DFT results

| Crystal | Space group | Case | Method | Remark | Surface energy [J/m²] |
|---|---|---|---|---|---|
| dicesium trisulfide (1 0 0) surface | Cmc21 | 7.6 Å thick film | PBEsol | - | 0.18 |
| Al1 Ga2 N3 (11-20) surface | P3m1 | 9.5 Å thick film | MACE-MPA-0 (machine-learned potential) | - | 1.73 |
| NiPb3P4 | I-42m | (100) surface, 8.9 Å film | r2SCAN | doubtful: it includes the strain energy of another functional's geometry | 0.35 |
| La1 Lu1 O6 Y2 (0 1 0) surface | Cm | 3.6 Å thick film | r2SCAN | - | 1.19 |
| Hf1 N6 Ti3 Zr2 (1 0 0) surface | C2/m | 4.7 Å thick film | SevenNet-0 (machine-learned potential) | - | 2.28 |
| wurtzite zinc(II) oxide (10-10) surface | P63mc | 11.2 Å thick film | PBEsol | - | 1.01 |
| Fe1 Zr2 (1 0 1) surface | I4/mcm | 10.4 Å thick film | BLYP | doubtful: it includes the strain energy of another functional's geometry | 1.50 |
| C38-type manganese aluminum germanide (1 0 0) surface | - | 7.8 Å thick film | vdW-DF2 | doubtful: it includes the strain energy of another functional's geometry | 0.94 |
| L12 Fe3Ga (1 1 1) surface | Pm-3m | 8.3 Å thick film | PBE | doubtful: it includes the strain energy of another functional's geometry | 2.04 |
| FeB-type titanium monosilicide (0 0 1) surface | Pnma | 7.4 Å thick film | PBEsol | - | 2.70 |
| Li2AgP | P63/mmc | (0001) surface, 7.7 Å film | PBE | - | 0.44 |
| ordered Mg0.5Zn0.5O (11-20) surface | R3m | 8.2 Å thick film | PBEsol | doubtful: it includes the strain energy of another functional's geometry | 1.39 |